When a Si atom (in C3H9Si; bonded to 3 C, and to O of the surface) of reacted SiMe3(NHSiMe3) (split into C3H9Si (on O) and C3H10NSi (on Zr)) on clean (-111) face of ZrO₂ in the monoclinic phase (coverage 0.75 per nm²) is calculated with PBEsol ΔSCF on r2SCAN+rVV10 geometries (remark: its lab check passed, but had no case like this; other products may be lower), the Si 2p3/2 XPS binding energy referred to the vacuum level of the surface before adsorption and calibrated to a single measured peak is 105.79 eV.
When a Ga atom (neighbours O at 1.82, 1.87 and 1.90 Å; nearest metal Ga at 3.11 Å; 1.67 Å from the defect) with the most spin in its sphere at an O vacancy (charge +1; the missing O was bonded to 1 In and 2 Ga; nearest metals Ga at 1.7 Å, In at 2.1 Å, Ga at 2.5 Å, In at 3.1 Å and Ga at 3.6 Å) in In-Ga-O in the amorphous phase (In:Ga at. ratio 1:2) is calculated with r2SCAN (remark: not checked against measurements; a learned potential made the glass; this method's Ga and In couplings were 30 to 70% too small in two measured radicals; the isotropic part lacks core polarization; this form is never the stable one in HSE06), the isotropic average Tr(A)/3 of the ⁶⁹Ga hyperfine tensor is 1382 MHz, the smallest-magnitude principal value of the ⁶⁹Ga hyperfine tensor is 1323 MHz, the ⁶⁹Ga HFC tensor principal value of intermediate magnitude is 1325 MHz and the principal ⁶⁹Ga HFCC (largest in magnitude) is 1497 MHz.
We ran r2SCAN ΔSCF on HSE06 geometries on an Al atom (bonded to 6 O at 1.79 to 2.15 Å; 0.7 Å into the amorphous Al2O3 from the interface) in a stack of orthorhombic Hf0.5Zr0.5O2(100) on amorphous Al2O3 (remark: atoms' shifts narrowly missed their lab check; one small model of the interface; the alloy is an ordered stand-in; the frozen core made Al's shifts 12% off in test molecules) and found that its Al 2p binding energy shift relative to the average inside the amorphous Al₂O₃ is -0.57 eV.
We ran PBE0-D3(BJ)//ωB97X-D3(BJ) on gaseous SiCpF3 (name: (cyclopentadienyl)trifluorosilane) (remark: not checked against measurements; the ion is at best metastable) and found that its EA_ad is -0.17 eV and its negative-ion vertical detachment energy is 2.16 eV.
We ran r2SCAN+rVV10//PBE0-D3(BJ) on the gas-phase reaction Ta(CH3)3Cl2 → Ta(CH3)3Cl + Cl (remark: not checked against measurements) and found that its ΔH_rxn at 298 K is 433.1 kJ/mol.
When the transformation of Sn(OH)₂(CH₃)(OSn(OH)₃) into Sn(OH)₃(CH₃) and Sn(OH)₄ by reaction with H₂O under aqueous conditions (undissociated molecules at 1 mol/L in pure water, no explicit solvent) is calculated with ωB97M-V/C-PCM//B3LYP-D4 (remark: checked against only a few measurements), the ΔG of reaction (25 °C) is -2.3 kJ/mol.
When the aqueous species GeH(SiH₃)₂–SiH₃ (before any attack on the bond shown by the dash) is calculated with B3LYP-D4/C-PCM, the d(Ge–Si) for the bond to the leaving group is 2.391 angstrom.
When a C atom (bonded to H, N and C; one of 2 alike) of intact adsorbed pyridine on bare Cu(111) (coverage 1.14 per nm²) is calculated with r2SCAN ΔSCF on r2SCAN+rVV10 geometries (remark: its lab check passed, but had no case like this), the C 1s core-level binding energy relative to E_F (calibrated against one experimental peak) is 285.33 eV.
When an O atom (bonded to 1 In, 1 Ga and 1 Zn; 3.41 Å from the defect) at interstitial H (charge -1; as a hydroxyl; nearest metals In at 2.7 Å, In at 2.8 Å, In at 2.8 Å, Ga at 2.9 Å and Zn at 3.3 Å) in amorphous In-Ga-Zn oxide (In:Ga:Zn = 3:1:2) is calculated with LAK on r2SCAN geometries (remark: such values missed their lab check; a learned potential made the glass; it may ionize in a larger cell; metals trap two of the electrons, and in HSE06 such forms are almost never as stable as charge +1), the ¹⁷O C_Q is 5.90 MHz.
When cerium incorporated on the hafnium sublattice in m-hafnium oxide (with the pure elements as reservoirs) is calculated with r2SCAN with HSE06 band edges (remark: not checked against measurements), the formation energy (E_F = E_g/2) is 1.19 eV and the favoured charge state with the Fermi energy at the middle of the band gap is 0.00 e.
We ran r2SCAN+rVV10 on an N atom (bonded to 2 C and Si; one of 2 alike) of intact adsorbed SiMe2(NMe2)2 on Ru(0001) surface with a 1/4 ML p(2×2) oxygen adlayer in hcp hollow sites (coverage 0.99 per nm²) and found that its length of the shortest nitrogen–carbon bond is 1.41 angstrom, its longest N–C bond length is 1.45 angstrom, its nitrogen–silicon bond length is 1.75 angstrom and its vertical position with respect to the top non-H surface atom prior to adsorption is 2.6 angstrom.
We ran RPBE on rescaled r2SCAN geometries on the nitrogen interstitial in scandium trialuminide (#221) (under 1 bar each of NH3 and H2, if no compound forms) (remark: not checked against measurements) and found that its log10 of the equilibrium concentration of dissolved N in atoms per host atom at 100 °C is -4.0.
When SF₆ adsorbate on 4H-SiC(0001) with a complete Si–OH termination layer (coverage 1.02 per nm², intact) is calculated with r2SCAN+rVV10 (remark: an idealized termination), the smallest interatomic distance between non-bonded adsorbate F and surface H atoms is 2.34 angstrom and the largest change in S-F bond length on adsorption is -0.001 angstrom.
We ran r2SCAN+rVV10//rev-vdW-DF2 on MoO₂F₂ adsorbed on Mo(110) with an H precoverage of 10.7 nm⁻² (1.12 nm² cell) (remark: the same calculation in rev-vdW-DF2 missed its lab check on clean surfaces) and found that its chemisorption or physisorption energy (negative if bound) is -4.03 eV.
When a single Sb atom on free-standing graphene with a divacancy co-doped by N and O alternating over its 4 rim sites is calculated with rev-vdW-DF2 on r2SCAN+rVV10 geometries (remark: the same calculation in r2SCAN+rVV10 missed its lab check), the E_ads at the most favorable site, referenced to the isolated atom, positive for binding is 1.27 eV, the energy at the top of the pass-through barrier, relative to the atom far from the sheet is 1.03 eV, the energy of the lowest-energy site referenced to the adatom on the pristine sheet is -1.09 eV and the energy at the through-sheet saddle point with respect to an adatom on the defect-free sheet is 1.21 eV.
When CHCHCH on the Al/Ni-terminated (110) surface of NiAl is calculated with rev-vdW-DF2 (remark: this method missed its lab check), the formation energy relative to CH₄(g) and H₂(g) is 3.73 eV.
We ran HSE06 ΔSCF on r2SCAN geometries on a Zn atom (neighbours O at 1.92, 1.99 and 2.00 Å; nearest metal Zn at 2.80 Å; 3.41 Å from the defect) at an O vacancy (charge +2; the missing O was bonded to 2 In, 1 Ga and 1 Zn; nearest metals In at 2.2 Å, Ga at 2.3 Å, In at 2.3 Å, Zn at 2.9 Å and Zn at 3.4 Å) in amorphous oxide with a metal composition of In:Ga:Zn = 2:1:3 (remark: not checked against measurements; a learned potential made the glass; includes a lasting rearrangement of the glass; without the cell's charged background, about 0.2 eV higher per unit of positive charge) and found that its XPS chemical shift ΔE_b of the Zn 2p level relative to its mean in the defect-free film is 0.75 eV.
We ran HSE06 on r2SCAN geometries on an O atom (bonded to 3 In; to 4 In without the defect; 3.95 Å from the defect) at an O vacancy (charge 0; the missing O was bonded to 2 In and 2 Ga; nearest metals In at 1.9 Å, Ga at 2.2 Å, In at 2.3 Å, Ga at 2.4 Å and In at 2.9 Å) in amorphous oxide with a metal composition of In:Ga:Zn = 3:2:1 (remark: such values missed their lab check; a learned potential made the glass) and found that its ¹⁷O C_Q is 3.76 MHz.
We ran r2SCAN on r2SCAN+rVV10 geometries on 2H-MoSe₂ (space group P63/mmc) with Cl replacing 2.08% of the Se atoms (6.7×10²⁰ cm⁻³) (bulk layered crystal, periodic array of neutral dopants, at the undoped r2SCAN+rVV10 lattice, no spin-orbit coupling) (remark: the same calculation in HSE06 missed its lab check) and found that its optical effective mass for the same electron doping modeled by a rigid Fermi-level shift in the undoped host is 0.677 mₑ and its bare plasma frequency ω_p of the pristine host under rigid-band n-type doping to the same carrier density is 1.17 eV.
When an O atom (bonded to 2 In and 1 Zn at 1.84 to 2.16 Å) in amorphous oxide with a metal composition of In:Ga:Zn = 2:1:1 (defect-free, quenched sample 6) is calculated with r2SCAN (remark: such values missed their lab check; a learned potential made the glass), the ¹⁷O C_Q is 5.07 MHz and the electric field gradient asymmetry parameter is 0.18.
We ran HSE06 on r2SCAN geometries on an O atom (bonded to 2 In and 1 Ga at 1.81 to 2.08 Å) in In-Ga-O in the amorphous phase (In:Ga at. ratio 1:5) (defect-free, quenched sample 1) (remark: such values missed their lab check; a learned potential made the glass) and found that its ¹⁷O C_Q is 5.21 MHz.
When the gas-phase reaction AlH2Ph → AlH2 + Ph is calculated with r2SCAN-D4//PBE0-D3(BJ) (remark: not checked against measurements), the bond dissociation enthalpy (BDE) at 298 K is 359.4 kJ/mol.
When the oxidation of the Si-Si bond in the silicon cluster model Si(SiH₃)(OH)F-SiH₃ by H₂O₂ in aqueous solution (3 further explicit waters, etchant at 1 mol/L, multistep oxidation) is calculated with DLPNO-CCSD(T)/CBS//B3LYP-D4 plus ωB97M-V/SMD solvation (remark: this method missed its lab check), the Gibbs free energy barrier at 25 °C (largest rise from the reactants or any preceding minimum) is 90.9 kJ/mol and the log10 of the pseudo-first-order Eyring rate constant per bond in s⁻¹ at 25 °C and 1 mol/L etchant is -3.1.
When 2H-WSe₂ (space group P63/mmc) with Re replacing 4.17% of the W atoms (6.7×10²⁰ cm⁻³) (bulk layered crystal, periodic array of neutral dopants, at the undoped r2SCAN+rVV10 lattice, site symmetry mm2, no spin-orbit coupling) is calculated with TASK on r2SCAN+rVV10 geometries (remark: not checked against measurements; another form is close in energy, and other methods may prefer it), the theoretical centre of gravity of the majority-spin impurity band in the band gap above the top of the valence band is 0.93 eV, the theoretical bottom of the majority-spin impurity band in the band gap, measured from the valence band maximum is 0.73 eV, the theoretical upper edge of the majority-spin impurity band in the gap, measured from the valence band maximum is 1.03 eV, the proportion of majority-spin in-gap impurity band states occupied by electrons is 100 %, the proportion of the impurity-induced majority-spin gap states residing on rhenium is 33 % and the combined contribution of the sites adjacent to the Re dopant to the spin-majority defect band in the gap is 14 %.